DFT results

r2SCAN predicts that an H atom (neighbours Zn at 1.75 Å (which has 4 O), Zn at 1.90 Å (4 O); nearest O at 2.20 and 2.38 Å) with the most spin in its sphere at interstitial H (charge 0; as H on metal; nearest metals Zn at 1.7 Å, Zn at 1.9 Å, In at 2.7 Å, Ga at 3.1 Å and In at 3.3 Å) in amorphous In-Ga-Zn oxide (In:Ga:Zn = 3:1:2) (remark: a learned potential made the glass; the structure isn't a minimum in HSE06; this form is never the stable one in HSE06) has an A_iso(¹H) of 824 MHz, a principal value of A(¹H) with the smallest magnitude of 821 MHz, a principal value of A(¹H) with the second-largest magnitude of 824 MHz and an A_max(¹H) (hyperfine principal value of largest magnitude) of 826 MHz.

HSE06 on r2SCAN geometries predicts that an H atom (neighbours Zn at 1.67 Å (which has 3 O), In at 1.83 Å (4 O); nearest O at 2.32 and 2.72 Å) at an O vacancy holding one H (charge 0; as H on metal; the missing O was bonded to 3 In and 1 Zn; nearest metals Ga at 1.7 Å, In at 1.8 Å, In at 2.3 Å, Zn at 2.9 Å and In at 3.6 Å) in amorphous In-Ga-Zn oxide (In:Ga:Zn = 2:1:1) (remark: not checked against measurements; a learned potential made the glass; this form is never the stable one in HSE06) has an A_iso(¹H) of 9.6 MHz, a principal value of A(¹H) with the smallest magnitude of 8.0 MHz, a principal value of A(¹H) with the second-largest magnitude of 8.6 MHz and an A_max(¹H) (hyperfine principal value of largest magnitude) of 12.1 MHz.

HSE06 on r2SCAN geometries predicts that an H atom (neighbours Zn at 1.67 Å (which has 3 O), In at 1.81 Å (4 O); nearest O at 2.27 and 2.60 Å) at an O vacancy holding two H (charge +1; as two H on metals; the missing O was bonded to 1 In and 3 Zn; nearest metals Zn at 1.8 Å, Zn at 2.1 Å, In at 2.1 Å, Zn at 2.6 Å and Zn at 3.5 Å) in amorphous phase of In-Ga-Zn-O with 1:1:2 cation stoichiometry (remark: a learned potential made the glass; this form is never the stable one in HSE06) has an A_iso(¹H) of 366 MHz, a principal value of A(¹H) with the smallest magnitude of 363 MHz, a principal value of A(¹H) with the second-largest magnitude of 364 MHz and an A_max(¹H) (hyperfine principal value of largest magnitude) of 372 MHz.

r2SCAN gives an H that isn't a hydroxyl's at an O vacancy holding two H (charge +1; with a neutral H atom or a hole on O) in low-density amorphous structure of InGaZnO4 at 4.75 grams per cubic centimetre (remark: not checked against measurements; a learned potential made the glass; such forms are almost never the stable ones; some sites aren't minima in HSE06; some sites ionize in HSE06) a mean value of the isotropic ¹H hyperfine parameter over 4 sites of 584 MHz, a lowest of 4 site values of the isotropic ¹H hyperfine parameter of 21 MHz, a maximum isotropic ¹H hyperfine coupling constant over 4 sites of 1088 MHz and a site-to-site variation in the isotropic ¹H hyperfine coupling (1σ, 4 sites) of 568 MHz.

r2SCAN gives an H atom (neighbours Ga at 1.57 Å (which has 3 O), Zn at 1.96 Å (3 O); nearest O at 2.47 and 2.67 Å; H at 2.12 Å) at an O vacancy holding two H (charge +1; as two H on metals; the missing O was bonded to 2 Ga and 2 Zn; nearest metals Ga at 2.0 Å, Zn at 2.0 Å, Zn at 2.3 Å, Ga at 2.4 Å and Ga at 3.3 Å) in amorphous Ga-Zn oxide (Ga:Zn = 5:1) (remark: a learned potential made the glass; this form is never the stable one in HSE06) an A_iso(¹H) of 72.8 MHz, a principal value of A(¹H) with the smallest magnitude of 67.6 MHz, a principal value of A(¹H) with the second-largest magnitude of 69.3 MHz and an A_max(¹H) (hyperfine principal value of largest magnitude) of 81.5 MHz.

r2SCAN predicts that an H atom (neighbours Zn at 1.71 Å (which has 3 O), In at 1.98 Å (5 O); nearest O at 2.46 and 2.57 Å) at interstitial H (charge 0; as H on metal; nearest metals Zn at 1.7 Å, In at 2.0 Å, Zn at 2.7 Å, In at 2.8 Å and Zn at 3.2 Å) in amorphous phase of In-Ga-Zn-O with 1:1:4 cation stoichiometry (remark: a learned potential made the glass; the structure isn't a minimum in HSE06; this form is never the stable one in HSE06) has an A_iso(¹H) of 405 MHz, a principal value of A(¹H) with the smallest magnitude of 404 MHz, a principal value of A(¹H) with the second-largest magnitude of 405 MHz and an A_max(¹H) (hyperfine principal value of largest magnitude) of 406 MHz.

r2SCAN gives an H atom (neighbours In at 1.87 Å (which has 5 O), In at 2.11 Å (5 O); nearest O at 2.40 and 2.50 Å) at an O vacancy holding one H (charge 0; as H on metal; the missing O was bonded to 4 In; nearest metals In at 2.0 Å, In at 2.2 Å, In at 2.2 Å, In at 2.7 Å and Zn at 3.6 Å) in amorphous oxide of In and Zn in the atomic ratio 2:1 (remark: not checked against measurements; a learned potential made the glass; it may ionize in a larger cell; this form is never the stable one in HSE06) an A_iso(¹H) of 31.4 MHz, a principal value of A(¹H) with the smallest magnitude of 30.5 MHz, a principal value of A(¹H) with the second-largest magnitude of 30.8 MHz and an A_max(¹H) (hyperfine principal value of largest magnitude) of 32.8 MHz.

r2SCAN predicts that an H that isn't a hydroxyl's at an O vacancy holding one H (charge 0; with one electron trapped on metals) in amorphous phase of In-Ga-Zn-O with 1:3:6 cation stoichiometry (remark: not checked against measurements; a learned potential made the glass; such forms are almost never the stable ones; some sites may ionize in a larger cell) has an isotropic ¹H hyperfine coupling (mean over the 3 sites where it's bonded to 1 In and 1 Zn) of 86 MHz.

HSE06 on r2SCAN geometries gives an H atom (neighbours Ga at 1.87 Å (which has 4 O); nearest O at 2.55 and 2.75 Å; H at 0.908 Å) at an O vacancy holding two H (charge +1; as H2; the missing O was bonded to 1 In and 2 Ga; nearest metals Ga at 2.1 Å, In at 2.5 Å, Ga at 2.6 Å, Ga at 2.9 Å and Ga at 3.4 Å) in amorphous phase of In-Ga-Zn-O with 1:4:1 cation stoichiometry (remark: not checked against measurements; a learned potential made the glass; this form is never the stable one in HSE06) an A_iso(¹H) of 270 MHz, a principal value of A(¹H) with the smallest magnitude of 258 MHz, a principal value of A(¹H) with the second-largest magnitude of 260 MHz and an A_max(¹H) (hyperfine principal value of largest magnitude) of 292 MHz.

LAK on r2SCAN geometries gives an H atom (neighbours Ga at 1.69 Å (which has 4 O), In at 2.23 Å (4 O); nearest O at 2.56 and 2.69 Å) at an O vacancy holding one H (charge 0; as H on metal; the missing O was bonded to 2 In, 1 Ga and 1 Zn; nearest metals In at 1.7 Å, Zn at 1.9 Å, Ga at 2.5 Å, In at 2.7 Å and Zn at 3.9 Å) in amorphous phase of In-Ga-Zn-O with 1:2:1 cation stoichiometry (remark: not checked against measurements; a learned potential made the glass; this form is never the stable one in HSE06) an A_iso(¹H) of 132 MHz, a principal value of A(¹H) with the smallest magnitude of 125 MHz, a principal value of A(¹H) with the second-largest magnitude of 127 MHz and an A_max(¹H) (hyperfine principal value of largest magnitude) of 146 MHz.

HSE06 on r2SCAN geometries predicts that an H atom (nearest O at 0.977 and 2.46 Å; its O has Ga at 1.91 Å (which has 4 O), Zn at 1.99 Å (4 O), Zn at 2.46 Å (5 O)) at interstitial H (charge 0; as a hydroxyl; nearest metals Ga at 2.4 Å, Zn at 2.5 Å, Ga at 2.6 Å, Zn at 2.7 Å and Zn at 2.8 Å) in amorphous oxide of Ga and Zn in the atomic ratio 1:2 (remark: not checked against measurements; a learned potential made the glass; this form is never the stable one in HSE06) has an A_iso(¹H) of -10.2 MHz, a principal value of A(¹H) with the smallest magnitude of 3.7 MHz, a principal value of A(¹H) with the second-largest magnitude of -13.4 MHz and an A_max(¹H) (hyperfine principal value of largest magnitude) of -21.0 MHz.

r2SCAN predicts that an H atom (neighbours Ga at 1.58 Å (which has 3 O), In at 2.23 Å (4 O); nearest O at 2.29 and 2.47 Å) at an O vacancy holding one H (charge 0; as H on metal; the missing O was bonded to 2 In, 1 Ga and 1 Zn; nearest metals In at 2.0 Å, In at 2.1 Å, In at 2.5 Å, Zn at 2.6 Å and Ga at 3.2 Å) in amorphous phase of In-Ga-Zn-O with 3:1:1 cation stoichiometry (remark: not checked against measurements; a learned potential made the glass; this form is never the stable one in HSE06) has an A_iso(¹H) of 51.4 MHz, a principal value of A(¹H) with the smallest magnitude of 49.6 MHz, a principal value of A(¹H) with the second-largest magnitude of 51.3 MHz and an A_max(¹H) (hyperfine principal value of largest magnitude) of 53.3 MHz.

HSE06 on r2SCAN geometries predicts that an H atom (neighbours Ga at 1.58 Å (which has 3 O); nearest O at 2.71 and 2.82 Å) at an O vacancy holding two H (charge +1; as one H on metal and a hydroxyl; the missing O was bonded to 2 In and 1 Ga; nearest metals Ga at 1.9 Å, In at 2.4 Å, In at 2.5 Å, Zn at 3.2 Å and Zn at 3.7 Å) in amorphous In-Ga-Zn oxide (In:Ga:Zn = 5:1:6) (remark: not checked against measurements; a learned potential made the glass; this form is never the stable one in HSE06) has an A_iso(¹H) of 31.5 MHz, a principal value of A(¹H) with the smallest magnitude of 25.8 MHz, a principal value of A(¹H) with the second-largest magnitude of 26.9 MHz and an A_max(¹H) (hyperfine principal value of largest magnitude) of 41.8 MHz.

r2SCAN predicts that an H that isn't a hydroxyl's at interstitial H (charge 0; with a neutral H atom or a hole on O) in amorphous oxide of In and Zn in the atomic ratio 1:2 (remark: a learned potential made the glass; such forms are almost never the stable ones; some sites aren't minima in HSE06; most sites ionize in HSE06) has a mean value of the isotropic ¹H hyperfine parameter over 12 sites of 666 MHz, a lowest of 12 site values of the isotropic ¹H hyperfine parameter of 311 MHz, a maximum isotropic ¹H hyperfine coupling constant over 12 sites of 1184 MHz, a site-to-site variation in the isotropic ¹H hyperfine coupling (1σ, 12 sites) of 210 MHz, an isotropic ¹H hyperfine coupling (mean over the 4 sites where it's bonded to 1 In and 1 Zn) of 676 MHz and an isotropic ¹H hyperfine coupling (mean over the 4 sites where it's bonded to 2 Zn) of 500 MHz.

LAK on r2SCAN geometries gives an H atom (neighbours In at 2.21 Å (which has 5 O); nearest O at 2.60 and 2.63 Å; H at 0.843 Å) at an O vacancy holding two H (charge +1; as H2; the missing O was bonded to 3 Ga; nearest metals Ga at 1.8 Å, Ga at 2.2 Å, Ga at 2.3 Å, Ga at 3.3 Å and In at 3.4 Å) in amorphous In-Ga oxide (In:Ga = 1:1) (remark: not checked against measurements; a learned potential made the glass; it may ionize in a larger cell; this form is never the stable one in HSE06) an A_iso(¹H) of 186 MHz, a principal value of A(¹H) with the smallest magnitude of 178 MHz, a principal value of A(¹H) with the second-largest magnitude of 179 MHz and an A_max(¹H) (hyperfine principal value of largest magnitude) of 202 MHz.

HSE06 on r2SCAN geometries gives an H atom (neighbours Ga at 1.58 Å (which has 2 O); nearest O at 2.26 and 2.66 Å) at an O vacancy holding one H (charge 0; as H on metal; the missing O was bonded to 2 Ga; nearest metals Ga at 1.2 Å, Ga at 2.2 Å, Ga at 3.2 Å, Ga at 3.5 Å and Ga at 3.5 Å) in Ga2O3 with an amorphous structure (remark: not checked against measurements; a learned potential made the glass; this form is never the stable one in HSE06) an A_iso(¹H) of 284 MHz, a principal value of A(¹H) with the smallest magnitude of 280 MHz, a principal value of A(¹H) with the second-largest magnitude of 285 MHz and an A_max(¹H) (hyperfine principal value of largest magnitude) of 287 MHz.